First-principles data

CuAu-ordered GaAs0.5P0.5 (P-4m2) / DFT (PBE) / volume per atom: 22.6 Å³ per atom